Calculated properties

LaRu2Si2 (space group I4/mmm), neutral Ru vacancy, Ru-rich | r²SCAN | unrelaxed formation energy E$_f$: 2.84 eV | change in total magnetic moment: 0.0 μB
intermetallic ZrAu$_2$ (space group No. 139), neutral point defect v$_{Au}$, Au-rich regime | r²SCAN | unrelaxed formation energy E$_f$: 1.68 eV | change in total magnetic moment: 0.1 μB
La3NbO7 (space group Cmcm), neutral La vacancy, site 8g at 0.23 0.3 0.25, La-rich | r²SCAN | unrelaxed formation energy E$_f$: 15.34 eV | change in total magnetic moment: 1 μB
BaW$_2$TeO$_9$ (space group No. 4), neutral point defect v$_{O}$, 2a position, fractional coordinates 0.04, 0.48, 0.83, oxygen-rich environment | r²SCAN | unrelaxed formation energy E$_f$: 3.71 eV | change in total magnetic moment: 0.0 μB
KAlH$_4$P$_4$O$_{14}$ (space group No. 2), neutral point defect v$_{P}$, 2i site at (0.32, 0.24, 0.32), P-rich conditions | r2SCAN+rVV10 | unrelaxed formation energy E$_f$: 16.43 eV | change in total magnetic moment: 1 μB
lanthanum bismuth oxide La$_3$BiO$_3$ (space group No. 12), neutral point defect v$_{La}$, 4i site at (0.13, 0, 0.9), La-rich conditions | r²SCAN | unrelaxed formation energy E$_f$: 6.21 eV
YCu2Si2 (space group I4/mmm), neutral Cu vacancy, Cu-rich | r²SCAN | unrelaxed formation energy E$_f$: 1.39 eV | change in total magnetic moment: 0.0 μB
hcp Ag (space group P63/mmc), neutral Ag vacancy, Ag-rich | r²SCAN | unrelaxed formation energy E$_f$: 0.88 eV | change in total magnetic moment: 0.0 μB
FeSi2 (space group Cmce), neutral Fe vacancy, site 8f at 0 0.19 0.19, Fe-rich | r²SCAN | unrelaxed formation energy E$_f$: 3.86 eV | change in total magnetic moment: 0.0 μB
Co3GaAl2 (space group P4/mmm), neutral Co vacancy, site 2g at 0 0 0.33, Co-rich | r²SCAN | unrelaxed formation energy E$_f$: 0.98 eV | change in total magnetic moment: 0.9 μB
double perovskite Ba$_2$MgMoO$_6$, neutral point defect v$_{Ba}$, Ba-rich regime | r²SCAN | unrelaxed formation energy E$_f$: 10.57 eV | change in total magnetic moment: 2 μB
tantalum iron germanide TaFeGe (space group No. 62), neutral point defect v$_{Fe}$, Fe-rich regime | r²SCAN | unrelaxed formation energy E$_f$: 1.29 eV | change in total magnetic moment: 3 μB
GaMo4Te4Se4 (space group F-43m), neutral Se vacancy, Se-rich | r²SCAN | unrelaxed formation energy E$_f$: 4.13 eV | change in total magnetic moment: 0.0 μB
BaZn2 (space group C2/c), neutral Zn vacancy, Zn-rich | r²SCAN | unrelaxed formation energy E$_f$: 0.91 eV
LaIr2Si2 (space group P4/nmm), neutral Si vacancy, site 2b at 0.75 0.25 0.5, Si-rich | r²SCAN | unrelaxed formation energy E$_f$: 2.37 eV | change in total magnetic moment: 0.0 μB
Ti$_5$C$_4$N (space group No. 71), neutral point defect v$_{C}$, C-rich chemical potentials, position 4j, (x, y, z) = (0.5, 0, 0.1) | r²SCAN | unrelaxed formation energy E$_f$: 1.54 eV | change in total magnetic moment: 0.0 μB
beta-FeSe (space group P4/nmm), neutral Fe vacancy, Fe-rich | r2SCAN+rVV10 | unrelaxed formation energy E$_f$: 0.61 eV
hafnium zirconium oxide HfZr$_3$O$_8$ (space group No. 1), neutral point defect v$_{O}$, 1a position, fractional coordinates 0.81, 0.75, 0.3, oxygen-rich environment | r²SCAN | unrelaxed formation energy E$_f$: 6.48 eV | change in total magnetic moment: 0.0 μB
strontium zinc fluoride Sr$_4$Zn$_3$F$_{14}$ (space group No. 189), neutral point defect v$_{F}$, Wyckoff position 2d (1/3, 2/3, 0.5), F-rich conditions | r²SCAN (remark: Another defect let the crystal relax to a form that is 2 meV per atom lower, so the crystal is unstable at 0 K, and these numbers are for the undistorted form) | unrelaxed formation energy E$_f$: 5.72 eV | change in total magnetic moment: 1 μB
titanium ruthenium phosphide TiRuP (space group No. 189), neutral point defect v$_{Ti}$, Ti-rich regime | r²SCAN | unrelaxed formation energy E$_f$: 2.88 eV | change in total magnetic moment: 0.0 μB
SrNiN (space group Pnma), neutral Sr vacancy, site 4c at 0.01 0.25 0.01, Sr-rich | r²SCAN | unrelaxed formation energy E$_f$: 3.82 eV | change in total magnetic moment: -1.6 μB
Mg2Ir5GeB2 (space group P4/mbm), neutral Mg vacancy, Mg-rich | r²SCAN | unrelaxed formation energy E$_f$: 2.73 eV | change in total magnetic moment: 0.0 μB
potassium neodymium dysprosium telluride K$_4$NdDy$_3$Te$_8$ (space group No. 166), neutral point defect v$_{Nd}$, Nd-rich regime | r2SCAN+rVV10 | unrelaxed formation energy E$_f$: 7.70 eV
Sr$_2$GeO$_4$ (strontium orthogermanate) (space group No. 33), neutral point defect v$_{O}$, 4a position, fractional coordinates 0.14, 0.33, 0.61, oxygen-rich environment | r²SCAN | unrelaxed formation energy E$_f$: 4.62 eV | change in total magnetic moment: 0.0 μB
TiNiSi-type MnCoGe, neutral point defect v$_{Ge}$, Ge-rich regime | r²SCAN | unrelaxed formation energy E$_f$: 3.11 eV | change in total magnetic moment: 3.1 μB
barium hafnium oxide Ba$_2$HfO$_4$ (space group No. 139), neutral point defect v$_{Hf}$, Hf-rich regime | r²SCAN | unrelaxed formation energy E$_f$: 17.96 eV | change in total magnetic moment: 2 μB
Y6CN2 (space group C2/m), neutral N vacancy, N-rich | r2SCAN+rVV10 | unrelaxed formation energy E$_f$: 4.57 eV | change in total magnetic moment: 0.7 μB
c-boron arsenide, neutral point defect v$_{As}$, As-rich regime | r²SCAN | unrelaxed formation energy E$_f$: 6.13 eV | change in total magnetic moment: 1 μB
CuPt-ordered GaAlAs$_2$ (space group No. 160), neutral point defect v$_{Al}$, Al-rich regime | r²SCAN | unrelaxed formation energy E$_f$: 4.69 eV
Cr$_2$GaC (chromium gallium carbide) (space group No. 194), neutral point defect v$_{Ga}$, Ga-rich regime | r²SCAN | unrelaxed formation energy E$_f$: 2.20 eV | change in total magnetic moment: 2.7 μB
Cr$_5$B$_2$P (space group No. 140), neutral point defect v$_{P}$, P-rich regime | r²SCAN | unrelaxed formation energy E$_f$: 4.53 eV
Heusler Ni2TiGa (space group Fm-3m), neutral Ni vacancy, Ni-rich | r²SCAN | unrelaxed formation energy E$_f$: 0.95 eV | change in total magnetic moment: 0.0 μB